w-BN (space group P63mc) by LDA → energy relative to the P63/mmc phase -46.67 meV/atom
C (space group R-3m), started as R-3m (form 2) by r²SCAN+rVV10 → energy relative to the P63/mmc phase 6.70 meV/atom
GaS (gallium(II) sulfide) (space group R-3m) by SevenNet-0+D3(BJ) (machine-learned potential) → energy relative to the P63/mmc phase 2.50 meV/atom
HfN (space group P63/mmc), started as NiAs type by WC (remark: doubtful: it includes the strain energy of another functional's geometry) → energy relative to the P63/mmc phase 336.5 meV/atom
rock-salt zirconium nitride by r²SCAN+rVV10 (remark: doubtful: it includes the strain energy of another functional's geometry) → energy relative to the P63/mmc phase -43.36 meV/atom
beta-quartz germania by rigid-ion Morse (force field) → energy relative to the P63/mmc phase -23.90 meV/atom
FeS (iron(II) sulfide) (space group Pnma) by r²SCAN (remark: doubtful: it includes the strain energy of another functional's geometry) → energy relative to the P63/mmc phase 9.48 meV/atom
cubic STO by LDA (remark: doubtful: it includes the strain energy of another functional's geometry) → energy relative to the P63/mmc phase -54.48 meV/atom
CuSe (copper(II) selenide) (space group P63mc) by r²SCAN+D4 (remark: doubtful: it includes the strain energy of another functional's geometry) → energy relative to the P63/mmc phase 13.65 meV/atom
BP (boron phosphide) (space group Fmm2) by LDA → energy relative to the P63/mmc phase 9.04 meV/atom
FePd (space group Pm-3m) by MACE-MPA-0 (machine-learned potential) (remark: not the ground state) → energy relative to the P63/mmc phase 39.70 meV/atom
epsilon-InSe (space group P-6m2) by LDA (VWN) (remark: doubtful: it includes the strain energy of another functional's geometry) → energy relative to the P63/mmc phase -1.54 meV/atom
Sn (tin) (space group R-3) by revTPSS (remark: doubtful: it includes the strain energy of another functional's geometry) → energy relative to the P63/mmc phase 8.45 meV/atom
BaCO3 (barium carbonate) (space group R32) by MACE-MPA-0 (machine-learned potential) → energy relative to the P63/mmc phase -49.99 meV/atom
anticotunnite sodium sulphide by r²SCAN → energy relative to the P63/mmc phase -59.92 meV/atom
zinc-blende titanium monoantimonide by SCAN (remark: doubtful: it includes the strain energy of another functional's geometry) → energy relative to the P63/mmc phase 767.5 meV/atom
ordered Mg0.5Zn0.5 (space group R-3m) by GGA-PBEsol (remark: doubtful: it includes the strain energy of another functional's geometry) → energy relative to the P63/mmc phase 99.99 meV/atom
MnZn3 (space group P-6m2) by revTPSS (remark: not the ground state; doubtful: it includes the strain energy of another functional's geometry) → energy relative to the P63/mmc phase 84.05 meV/atom
NiAs (nickel arsenide) (space group P63/mmc), initialized in the wurtzite phase by PET-OMat-S (machine-learned potential) → energy relative to the P63/mmc phase 244.7 meV/atom
CeNiSn (space group Pnma), initial structure: Pnma by GGA-PBEsol → energy relative to the P63/mmc phase -63.28 meV/atom
cubic barium zirconate, initial structure: P4mm by SevenNet-l3i5 (machine-learned potential) → energy relative to the P63/mmc phase -53.62 meV/atom
InS (indium monosulfide) (space group P63/mmc), initialized in the wurtzite phase by LDA (remark: doubtful: it includes the strain energy of another functional's geometry) → energy relative to the P63/mmc phase 163.7 meV/atom
SrMg2 (space group Fd-3m) by r²SCAN (remark: doubtful: it includes the strain energy of another functional's geometry) → energy relative to the P63/mmc phase 3.18 meV/atom
ZrAs (zirconium monoarsenide) (space group P63/mmc), starting from the NiAs-type structure by PET-OMat-S (machine-learned potential) → energy relative to the P63/mmc phase 38.63 meV/atom